DFT results

Rh in Fm-3m, cleavage through a sheet of interstitial B in the (111) plane, 4.0 B per nm² or 1 per 4 primitive cells of the plane, neutral cell, cut between atomic planes 2.19 Å apart, with B in the crystal before cleaving by r²SCAN (remark: r2SCAN probably overstates the clean faces' magnetism; estimated from the stress that remains) -> expansion perpendicular to the sheet 0.21 Å